MACE-MPA-0 (machine-learned potential) run on InGa₅P₆ (Cm) (remark: without LO-TO splitting) finished: highest-frequency Γ mode without LO–TO splitting = 360 1/cm